With OFR2, we obtain for orthorhombic Zr4N3 [Cmmm] (biaxially strained by -2.4% in the (001) plane) a DOS near EF (about ±0.2 eV) of 0.371 states/eV per atom. Calculations on monoclinic Ca4FeNi2C5 [C2/m] (biaxially strained by -1.5% in the (001) plane) with DFT (PBEsol) (remark: not the ground state) yield a DOS near EF (about ±0.4 eV) of 0.460 states/eV per atom, a spin polarization ratio near the Fermi energy of -45.53 %, a maximum site-projected spin moment of 1.358 μ_B, a strain-induced change in total energy of 2.386 meV atom⁻¹ and an avg. in-plane stress (+ = tension) of -1.695 GPa. With r2SCAN+rVV10, we obtain for monoclinic Ge2Sn2TeSSe2 [Cm] (1 GPa) a lattice parameter a of 14.21 Å, a b-axis length of 4.056 Å, a c-axis length of 8.613 Å, a crystal density of 5.768 g/cm3, an average distance from each atom to its closest neighbor of 2.630 Å and a smallest first-neighbour distance of tin of 2.632 Å. Calculations on Y2Ru2O7 [Fd-3m] (-3% biaxial strain in the (001) plane, other dimensions held) with DFT (r2SCAN) (remark: doubtful: the average over energy may be far from the value at the Fermi level itself, and can even change the other way) yield a DOS near EF (about ±0.4 eV) of 0.238 states/eV per atom. With MS-PBEl, we obtain for cubic YSb [Pm-3m] (same cell size and shape as LaSb) a theoretical energy gap of 0.00 eV. Calculations on orthorhombic Ni2S [Cmcm] with DFT (r2SCAN) yield a DOS near EF (about ±0.2 eV) of 0.913 states/eV per atom. Calculations on orthorhombic HfSe3 [Cmcm] (biaxially strained by -1% in the (010) plane) with HSE03 yield a theoretical energy gap of 0.58 eV. Measurements on unstrained HfSe3 (ZrSe3 type, P21/m) find an optical gap of 1.02 eV (diffuse reflectance spectroscopy). With SCAN, we obtain for trigonal SrZrSeO6 [P312] a theoretical energy gap of 2.59 eV.